Simulation summary

Q: What does rev-vdW-DF2 give for the reaction Ni(Me-amd)2(g) → Ni(s) + 2 CH3NCCH2(g) + 2 HCN(g) + 3 H2(g) (Me-amd: N,N'-dimethylacetamidinate) (remark: this method missed its lab check, putting depositions too far uphill)?
A: The electronic reaction energy is 6.20 eV, the reaction free energy with each gas at 1 bar (200 °C) is 1.07 eV, the reaction free energy with each gas at 1 bar (300 °C) is 0.20 eV and the reaction free energy with each gas at 1 bar (400 °C) is -0.68 eV.

Q: What does RPBE//r2SCAN+rVV10 give for the etch step (*O)2Si(OH)2 + HCl(g) → (*O)SiCl(OH)2 + *OH (HCl breaking the Si-O back bond) on silanol-terminated alpha-quartz SiO2 (0001) surface, 9.7 OH nm⁻², all geminal (1.44 nm^2 surface supercell) (remark: not checked against measurements)?
A: The adsorption energy before reaction (negative if bound) is 0.07 eV, the reaction energy (from the separated reactants to the product) is 1.41 eV and the reaction energy (from the separated reactants to the product, at the best site found) is 0.74 eV.

Q: What does DFT (r2SCAN) give for a Zn atom (bonded to 4 O and 1 H; to 5 O without the defect; 1.85 Å from the defect) at an O vacancy holding one H (charge -1; as H on metal; the missing O was bonded to 3 Ga and 1 Zn; nearest metals Ga at 2.0 Å, Ga at 2.2 Å, Ga at 2.4 Å, Zn at 2.4 Å and Ga at 3.0 Å) in a-In–Ga–Zn–O with cation ratio In:Ga:Zn = 1:3:2 (remark: such values missed their lab check; a learned potential made the glass; it may ionize in a larger cell; metals trap two of the electrons, and in HSE06 such forms are almost never as stable as charge +1; includes a lasting rearrangement of the glass)?
A: The quadrupole coupling C_Q of ⁶⁷Zn is 23.2 MHz and the field-gradient asymmetry η is 0.47.

Q: What does PBEsol ΔSCF on r2SCAN+rVV10 geometries give for a C atom (bonded to 2 H, O and C; one of 2 alike) of intact adsorbed ethylene glycol on bare Cu(111) (coverage 1.14 per nm²) (remark: not checked against measurements)?
A: The core-level C 1s binding-energy shift (relative to C bonded to 2 H, O and C in gaseous glycol, after adding the adsorbate-free surface's work function) is -1.56 eV.

Q: What does r2SCAN-D4//ωB97X-D3(BJ) give for dissociative electron attachment to gas-phase TiI4 yielding I⁻ and TiI3 (remark: not checked against measurements)?
A: The thermochemical threshold energy at 0 K is -0.31 eV.

Task: estimate the LAK on r2SCAN geometries result for an In atom (bonded to 5 O; 3.67 Å from the defect) at an O vacancy (charge +2; the missing O was bonded to 1 In, 1 Ga and 1 Zn; nearest metals Zn at 2.3 Å, Ga at 2.7 Å, In at 3.0 Å, In at 3.1 Å and Ga at 3.4 Å) in a-In–Ga–Zn–O with cation ratio In:Ga:Zn = 2:1:2 (remark: such values missed their lab check, which had only other elements; a learned potential made the glass).
Answer: quadrupole coupling C_Q of ¹¹⁵In 274 MHz

Task: estimate the DFT (r2SCAN) result for an H atom (neighbours Ga at 1.61 Å (which has 3 O), Zn at 2.02 Å (3 O); nearest O at 2.62 and 2.65 Å) at an O vacancy holding two H (charge 0; as two H on metals; the missing O was bonded to 2 Ga and 1 Zn; nearest metals Zn at 1.8 Å, Ga at 2.0 Å, Ga at 2.2 Å, In at 3.6 Å and Zn at 3.7 Å) in amorphous InGaZnO4 (cooled at 270 K/ps) (remark: such values missed their lab check, which had only other elements; a learned potential made the glass; includes a lasting rearrangement of the glass).
Answer: quadrupole coupling C_Q of ²H 0.073 MHz and field-gradient asymmetry η 0.07

Task: estimate the B2GP-PLYP-D3(BJ)//ωB97X-D3(BJ) result for the gas-phase dissociative electron attachment e⁻ + ZnMe2(thf) → ZnMe(thf)⁻ (as loosely held pieces) + CH3 (thf: tetrahydrofuran) (remark: not checked against measurements).
Answer: thermochemical threshold energy at 0 K 2.36 eV

Q: What does RPBE ΔSCF on r2SCAN+rVV10 geometries give for a Hf atom (in C11H13Hf; bonded to H and 11 C, and to 2 Ru of the surface) of reacted HfCp2Me2 (split into C11H13Hf (on Ru) and CH3 (on Ru)) on pristine ruthenium (0001) substrate (θ = 0.99 nm⁻²) (remark: its lab check passed, but had no case like this; its calibration, in a metal, may not carry over; other products may be lower; less sure for a transition metal in a compound)?
A: The core-level Hf 4f7/2 binding energy (from the Fermi level, calibrated to one measured line) is 15.48 eV.

Task: estimate the ωB97M-V//r2SCAN+rVV10 result for the etch step *TiF2 + HF(g) → *TiF2-F + H (on 1 O) (HF splitting its H-F bond; once the site has reacted with 2 HF) on clean (101) surface of anatase TiO2 (1.16 nm^2 surface supercell) (remark: not checked against measurements; a lower path may exist).
Answer: activation barrier (from the adsorbed state) 0.56 eV, transition-state energy (relative to the separated reactants) -0.11 eV and reverse barrier 0.29 eV

Task: estimate the r2SCAN-D4//ωB97X-D3(BJ) result for the gas-phase dissociation BH3(NCMe) → BH2(NCMe) + H (NCMe: acetonitrile) (remark: not checked against measurements).
Answer: bond dissociation energy at 0 K 2.97 eV

Q: What does r2SCAN+rVV10 give for the band of the O-H stretch of hydrogen-bonded OH bonded to two Al and Hf (the lower in wavenumber of 2 such; one mode per cell) at the reacting site after the step O-HfCl3* + H2O → O-HfCl2(OH)* + HCl (earlier: HfCl4 binds at O-H and loses Cl as HCl) on hydroxylated α-Al2O3(0001) (15.3 bridging OH/nm²) (supercell cross-section 1.4 nm²) (remark: the product may have lower forms)?
A: The mean length of the stretching bonds is 0.986 Å, the Cartesian force constant between the bond's two atoms (along the bond) is 38.7 eV/Å² and the hydrogen-bond length from H to O is 2.03 Å.